Calculated properties

The (001) face of CoPtSi (Pnma, orthorhombic) was studied in DFT-r2SCAN, where its work function equals 4.86 eV.
When HfB2 (P6/mmm) is measured, the work function is 3.54 eV (extrapolated to 0 K from linear high-temperature dependence). The (11-22) surface of AlB2-type HfB2 (P6/mmm) was studied in DFT-r2SCAN, where its work function equals 3.92 eV.
The (100) face of Ga2Ge2As (I41/amd, tetragonal) was studied in DFT-r2SCAN, where its work function equals 4.96 eV.
The (010) surface of Nb3W (Immm) was studied in DFT-r2SCAN, where its work function equals 4.60 eV.
The (110) face of antiperovskite La3InO (Pm-3m, cubic) was studied in DFT-r2SCAN, where its work function equals 2.69 eV.
The (100) face of Sc4Rh3Ir (I4/mmm, tetragonal) was studied in DFT-r2SCAN, where its work function equals 4.05 eV.
Within DFT-r2SCAN, the (10-10) surface of Mn3Ni2Rh (P-3m1) is found to have a work function of 4.07 eV.
The (100) surface of MgIn (Fd-3m) was studied in DFT-r2SCAN, where its work function equals 4.03 eV.
Within r²SCAN+D4, the (0001) face of Hg9Al2Ge4F24 (P-3, trigonal) is found to have a work function of 3.34 eV.
Within r²SCAN+rVV10, the (0001) face of Ta3C2S2 (R-3m, rhombohedral) is found to have a work function of 6.00 eV.
The (001) surface of BaSrAg2O4 (P4/mmm) was studied in DFT-r2SCAN, where its work function equals 1.60 eV.
The (111) face of Ta3W2B (Cmcm, orthorhombic) was studied in DFT-r2SCAN, where its work function equals 4.77 eV.